formula  case  functional  remark  transition-state energy relative to that on the clean surface, both referenced to the gas phase [eV]
step CH₃OH* + Cl* → CH₃O* + HCl* on Rh(211) with a preadsorbed Cl coverage of 5.6 nm⁻²  surface cell area 1.07 nm²  optB88-vdW//rev-vdW-DF2  the same calculation in rev-vdW-DF2 missed its lab check on clean surfaces' barriers; the clean surface's value is doubtful  0.71
CH₃CH(CH₃)OH* decomposition to CH₃C(CH₃)OH* + H* over Ir(111) in the presence of coadsorbed ethylcyclopentadienyl (EtCp) at 1.9 nm⁻²  surface cell area 1.61 nm²  rev-vdW-DF2  this method missed its lab check on clean surfaces' barriers; it binds differently on the clean surface; the clean surface's cell may differ in width  0.16
Ru(acac)2(CO)₂* → Ru(acac)(CO)₂* + acac* (acac = acetylacetonate) on Ru(0001) with a preadsorbed NH layer of 3.8 per nm²  1.59 nm² cell, acac: acetylacetonate  optB88-vdW//rev-vdW-DF2  the same calculation in rev-vdW-DF2 missed its lab check on clean surfaces' barriers; DFT didn't follow the whole path; the clean surface's value is doubtful  0.62
dissociation of adsorbed HCOOH into adsorbed COOH and H on C₆H₆-precovered Mo(110) (1.7 C₆H₆ per nm²)  surface cell area 1.75 nm²  r2SCAN+rVV10//rev-vdW-DF2  the same calculation in rev-vdW-DF2 missed its lab check on clean surfaces' barriers; the barrier may be too high, as the path starts above the reactants' lowest state; the clean surface's cell may differ in width  -0.05
surface reaction SiH₃N(CH₃)₂(ads) → SiH₂N(CH₃)₂(ads) + H(ads) on Ni/Si-terminated NiSi(111) initially covered with CO at 8.6 per nm²  surface cell area 1.16 nm²  rev-vdW-DF2  this method missed its lab check on clean surfaces' barriers; the barrier may be too high, as the path starts above the reactants' lowest state; the surface itself rearranges; the layer rearranges into a higher form than its reference, and a lower one may exist; it binds differently on the clean surface; the clean surface's value is doubtful  1.56
surface reaction SiHCl₃(a) → SiHCl₂(a) + Cl(a) on the Si termination of NbSi₂(101̄2) in the presence of 13.7 preadsorbed Si atoms per nm²  surface cell area 1.53 nm²  optB88-vdW//rev-vdW-DF2  the same calculation in rev-vdW-DF2 missed its lab check on clean surfaces' barriers; the layer has a lower arrangement that the search missed; the clean surface's value is doubtful; it binds differently on the clean surface  0.60